Calculated properties

* Ni2Si thermal ALD recipe (substrate: Ni-terminated δ-Ni2Si(100), axis convention: b < a < c, pulse order: Ni(PF3)4, SiCl4, H2), doses: 10 Pa for 2 s then 100 Pa for 10 s then 100 Pa for 10 s, with 5 s purges: a mean-field microkinetic model on optB88-vdW//rev-vdW-DF2 (worse than guessing on published processes) (remark: this model missed its lab check; growth from the precursor alone may be false; unlimited, CVD-like growth from an endless supply of gas; not yet steady) net Ni growth per cycle at 200 °C 0.85 atoms/nm², net Si growth per cycle at 200 °C 0.51 atoms/nm²
* thermal Ni ALD on Ni(111) with CpNiNO dosed before O2, doses: 10 Pa for 2 s then 100 Pa for 10 s, with 5 s purges: a mean-field microkinetic model on RPBE//rev-vdW-DF2 (worse than guessing on published processes) (remark: this model missed its lab check; the growth of metal is probably false, as such processes give oxides; the model has no sink for the precursor's carbon, so any that stays limits growth; saturation is unsure, as dense layers rebuild the surface; no growth of Ni, with solid C favoured; that may be false, as this functional puts deposition too far uphill) net Ni growth per cycle at 100 °C 0.00 atoms/nm², net Ni growth per cycle at 200 °C 0.070 atoms/nm²
* thermal ALD of NiSi on Ni/Si-terminated NiSi(010) (axes b < a < c) from Ni(EtCp)2, then SiH2Cl2, doses: 10 Pa for 2 s then 100 Pa for 10 s, with 5 s purges: a mean-field microkinetic model on RPBE//rev-vdW-DF2 (worse than guessing on published processes) (remark: this model missed its lab check; may include a sideways shift of the top layer, which this method favours; growth from the precursor alone may be false; the model has no sink for the precursor's carbon, so any that stays limits growth; some by-products' volatility is assumed; no growth of NiSi; that may be false, as this functional puts deposition too far uphill; not yet steady) net Ni growth per cycle at 300 °C 0.00 atoms/nm², net Si growth per cycle at 300 °C 0.010 atoms/nm²
* thermal ALD of NiSi2 on Si-terminated NiSi2(111) from Ni(EtCp)2, then Si2H6, doses: 10 Pa for 2 s then 100 Pa for 10 s, with 5 s purges: a mean-field microkinetic model on r²SCAN+rVV10//rev-vdW-DF2 (worse than guessing on published processes) (remark: this model missed its lab check; growth from the precursor alone may be false; the model has no sink for the precursor's carbon, so any that stays limits growth; saturation is unsure, as dense layers rebuild the surface; self-limited growth) net Ni growth per cycle at 100 °C 0.31 atoms/nm², net Si growth per cycle at 100 °C 0.46 atoms/nm², net Ni growth per cycle at 200 °C 3.4 atoms/nm², net Si growth per cycle at 200 °C 6.9 atoms/nm², net Ni growth per cycle at 300 °C 11 atoms/nm², net Si growth per cycle at 300 °C 23 atoms/nm²